CdPbS₂ (C2/m, no. 12) | HSE (remark: doubtful: the cell and its end members may not have kept one structure) | energy of mixing from PbS and CdS in the Fm-3m structure: 23.18 meV/atom